Crystal & Space group & Functional & Cell volume per atom [Å³/atom] \\
\hline
Cl₆PtTi & Fdd2, no. 43 & r²SCAN+U & 29.1 \\